We ran PBEsol on r²SCAN+rVV10 geometries on a free-standing HfO$_{2}$ slab (parent phase: polar orthorhombic Pca21, orientation: (110), cation layers: 8) (polar c axis, 1×2 supercell, clean surfaces) (remark: not checked against measurements) and found that its γ$_{surf}$ (mean of both faces) is 1.68 J/m^2, its excess energy over the monoclinic bulk crystal (space group P21/c) is 538.7 meV per cation, its E(parent bulk) − E(monoclinic P21/c bulk) is 60.0 meV per cation and its magnitude of the vacuum-level step across the film is 0.00 eV.
We ran HSE06 on r²SCAN+rVV10 geometries on a free-standing (100) film of 6 cation layers cut from monoclinic (P21/c) ZrO2 (with 1 × (O added as a peroxide) on each face per 28 Å² cell) (remark: not checked against measurements) and found that its γ$_{surf}$ (mean of both faces, relative to the crystal and free O2 at 0 K) is 1.96 J/m^2, its E$_{form}$ from bulk monoclinic P21/c and free molecular O$_{2}$ at 0 K is 565.5 meV per cation, its reaction energy per O added to the bare film as a peroxide from O$_{2}$ (negative if favourable) is 0.585 eV, its magnitude of the vacuum-level step across the film is 0.00 eV and its ionization energy shift with respect to the bare film (referenced to the bulk band edge, average of both faces) is 0.12 eV.
We ran r²SCAN+rVV10 on a vacuum-separated Hf$_{0.5}$Zr$_{0.5}$O$_{2}$ (111) slab containing 3 cation layers and constructed from the monoclinic structure (space group P21/c) (cations ordered in alternating Hf and Zr planes, 4 H$_{2}$O per surface, in-plane cell area 49 Å²) (remark: this method missed its lab check) and found that its γ$_{surf}$ (mean of both faces, relative to the crystal and free H2O at 0 K) is -0.17 J/m^2 and its ΔE per adsorbed H$_{2}$O with respect to the clean film (negative when adsorption is favored) is -1.367 eV.